Computed values

Zr8Mo4CN3 in P-3m1, P = 16 GPa
functional: WC
density of states N(E) averaged over approximately EF ± 0.4 eV: 0.848 states/eV per atom

A15 V3Ir
functional: LDA
density of states N(E) averaged over approximately EF ± 0.2 eV: 0.723 states/eV per atom

Li2AuAgSn2 in P-6m2, -2% (0001) biaxial strain
functional: rSCAN
density of states N(E) averaged over approximately EF ± 0.2 eV: 0.247 states/eV per atom

tin nitride in P31c
functional: optB88-vdW
remark: doubtful: it includes the strain energy of another functional's geometry
E_f: 0.30 eV per atom

TaV4WC6 in P-6, +0.8% (0001) biaxial strain
functional: r²SCAN
unit cell dimension a: 5.050 Å
unit-cell parameter c: 5.432 Å
density: 8.867 g/cm3
mean nearest-neighbour distance: 2.147 Å
minimum first-shell coordination distance d_min of W: 2.146 Å
longest W–neighbour distance in the first coordination sphere: 2.146 Å

Ga2B3P5 in Imm2, +2.4% axial strain along [001] at fixed cross-section
functional: PET-OMAD-S+D3(BJ) (machine-learned potential)
strain energy Es: 5.963 meV atom⁻¹
longitudinal stress in uniaxial tension (+) or compression (−): 5.601 GPa

wurtzite GaN in P63mc, +3% biaxial strain in the (0001) plane, other dimensions held
functional: GLLB-SC
directionally averaged hole effective mass (harmonic mean): 0.336 m_e
observed: unstrained GaN (P63mc): hole mass 0.6 m_e (density-of-states)

MgCd2ZnTe4 in Pm, P = 4.5 GPa
functional: r²SCAN
directionally averaged hole effective mass (harmonic mean): 0.288 m_e

indium suboxide in Pn-3m
functional: r²SCAN+D3(BJ)
density of states N(E) averaged over approximately EF ± 0.2 eV: 0.437 states/eV per atom
C11: 88.71 GPa
C12: 52.49 GPa
C44: -10.46 GPa

CaTl2Sn in P4/mmm
functional: AM05
calculated band gap: 0.00 eV

Se2S in C2, -3% (001) biaxial strain
functional: HSE06@PBE
calculated minimum direct band gap: 1.334 eV

RuRh in C2, +0.5% biaxial strain in the (010) plane
functional: r²SCAN
volume: 13.7 Å³ per atom